Calculated properties

Calculations on Ca3NiAl3Si2 (P-62m) with DFT-HSE06 (remark: doubtful: it includes the strain energy of another functional's geometry) yield a formation enthalpy of -0.45 eV atom⁻¹.

Calculations on Cs2K3ClI4 (Immm) with DFT-PBEsol yield a formation enthalpy of -1.70 eV atom⁻¹.

With DFT (LDA), we obtain for Ti3ZrP2Se4 (Pm) (remark: doubtful: it includes the strain energy of another functional's geometry) a formation enthalpy of -1.23 eV atom⁻¹.

With DFT-r2SCAN, we obtain for TaRh (Pnma) a formation enthalpy of -0.47 eV atom⁻¹.

Calculations on Al2ZnAgBa (Imm2) with PET-MAD-S 1.6 (machine-learned potential) yield a formation enthalpy of -0.23 eV atom⁻¹.

Calculations on Cd3Mg2O5 (Imm2) with MACE-MPA-0 (machine-learned potential) yield a formation enthalpy of -1.77 eV atom⁻¹.

With DFT-r2SCAN, we obtain for AlIn5NP5 (Cm) a formation enthalpy of -0.33 eV atom⁻¹.

Calculations on InBiO3 (R-3) with MACE-MPA-0 (machine-learned potential) yield a formation enthalpy of -1.51 eV atom⁻¹.

With DFT (LDA), we obtain for Pt3Ti (I4/mmm) a formation enthalpy of -0.86 eV atom⁻¹.

With DFT-PBEsol, we obtain for Ga2Al2B2Sb5P (C2) a formation enthalpy of 0.16 eV atom⁻¹.

Calculations on Ag2PdTi3 (P4/mmm) with r²SCAN+D3(BJ)-ATM yield a formation enthalpy of -0.13 eV atom⁻¹.

With MACE-MPA-0 (machine-learned potential), we obtain for Al3Y2GaN6 (P-6m2) a formation enthalpy of -0.97 eV atom⁻¹.

With r²SCAN+SOC, we obtain for Ca2Mg3Au (R-3m) (remark: doubtful: it includes the strain energy of another functional's geometry) a formation enthalpy of -0.34 eV atom⁻¹.

With rMS-RPBEl, we obtain for Ti2C (P-3m1) (remark: doubtful: it includes the strain energy of another functional's geometry) a formation enthalpy of -0.65 eV atom⁻¹.

With AM05, we obtain for CuZnSr4O6 (C2/m) (remark: doubtful: it includes the strain energy of another functional's geometry) a formation enthalpy of -2.23 eV atom⁻¹.

Calculations on CdZn4S2Te3 (R3m) with optB88-vdW yield a formation enthalpy of -0.61 eV atom⁻¹.

Calculations on AlIrHfMg (F-43m) with SevenNet-0 (machine-learned potential) yield a formation enthalpy of -0.51 eV atom⁻¹.

Calculations on AuNa2As (Cmcm) with DFT-HSE06 (remark: doubtful: it includes the strain energy of another functional's geometry) yield a formation enthalpy of -0.54 eV atom⁻¹.

Calculations on MoSi2C3 (Imm2) with RPA@r²SCAN yield a formation enthalpy of 0.26 eV atom⁻¹.

Calculations on AlYLaIn (F-43m) with DFT (LDA) yield a formation enthalpy of -0.46 eV atom⁻¹.

Calculations on Nb2WTaC4 (P3m1) with r²SCAN+SOC yield a formation enthalpy of -0.25 eV atom⁻¹.

With rVV10, we obtain for ZnVNb2 (P4/mmm) a formation enthalpy of 0.00 eV atom⁻¹.

With DFT-r2SCAN, we obtain for MgBa4Se5 (R-3m) a formation enthalpy of -2.13 eV atom⁻¹.

With optB88-vdW, we obtain for ZnCd4S5 (R3m) a formation enthalpy of -0.79 eV atom⁻¹.